Compound	Symmetry	Method	Shear modulus G [GPa]	E-modulus [GPa]
LiBaN	P63/mmc	r2SCAN	19	52
PdHf3O8	P2	PBEsol	67	180
Al2ZnNi	P4_2/mnm, No. 136	r2SCAN	69	173
ScTi3V4Mo4B8C4	Amm2	PBEsol	182	448